DFT results

Within PET-OMat-S (machine-learned potential), SrRuGe₃ (P6₃/mmc) is found to have a bulk modulus of 89 GPa. Within PBEsol+D3(BJ), a sheet of InSe3 (P1) (2 layers) (remark: doubtful) is found to have an ionization potential of 4.8 eV. Neutral antisite As on the Bi sublattice (AsBi) in Bi₂AsSe (R3̄m) (28-atom cell, from the pure elements) was studied in r2SCAN meta-GGA, where its defect formation energy equals 0.3 eV. In₂Al₅As₆Sb (R3m) was studied in SCAN+rVV10 (remark: doubtful: it includes the strain energy of another functional's geometry), where its energy of formation equals -0.4 eV per atom.